First-principles data

Q: What does r²SCAN give for In3AsP2 [Cc]?
A: The density is 5.00 g/cc, the formation energy with respect to competing phases is 3 meV atom⁻¹ and the cohesive energy (E_coh) is 3.19 eV atom⁻¹.